DFT results

We ran PET-OMAD-S (machine-learned potential) on ZrWGe2Si2 in C2/m (remark: without LO-TO splitting) and found that its top zone-centre optical mode is 321 cm^-1.

We ran GGA-PBEsol on rhombohedral GaIn<sub>3</sub>NSb<sub>3</sub> in R3m (remark: without LO-TO splitting) and found that its top zone-centre optical mode is 496 cm^-1.

We ran MACE-MPA-0 (machine-learned potential) on hexagonal SnZrHfN in P-6m2 (remark: without LO-TO splitting) and found that its top zone-centre optical mode is 401 cm^-1.

We ran HSE06+D3(BJ) on monoclinic CuC<sub>4</sub>N<sub>2</sub>H<sub>4</sub>Cl<sub>2</sub> in C2/m (1.5 GPa) (remark: without LO-TO splitting) and found that its top zone-centre optical mode is 3272 cm^-1.

We ran GGA-PBEsol on tetragonal Zr<sub>2</sub>BaAs<sub>2</sub> in I4/mmm (remark: without LO-TO splitting) and found that its top zone-centre optical mode is 262 cm^-1.

We ran SevenNet-0 (machine-learned potential) on Pt6Zn2N in P4/mmm (remark: doubtful: it relaxed to a cell whose proportions differ from the given one's by over 8%; without LO-TO splitting) and found that its top zone-centre optical mode is 619 cm^-1.

When hexagonal ordered Sn<sub>0.5</sub>Ge<sub>0.5</sub> in P-6m2 is calculated with GGA-PBEsol (remark: without LO-TO splitting), the top zone-centre optical mode is 247 cm^-1.

When hexagonal InPt<sub>5</sub> in P-62m (+1.6% biaxial strain parallel to (0001), zero out-of-plane strain) is calculated with r²SCAN (remark: without LO-TO splitting), the top zone-centre optical mode is 164 cm^-1.